Task: estimate the r²SCAN+rVV10 shifted to the HSE06 gap result for Rb4NaPa3Se8 (space group R-3m).
Answer: refractive index at 589 nm (E ⊥ c) 2.43 and refractive index for 589 nm light polarised parallel to the c-axis 2.37